First-principles data

Task: estimate the hybrid DFT (HSE06) result for iron arsenide (Fe3As) (space group #223).
Answer: theoretical VBM–CBM gap 0.0 eV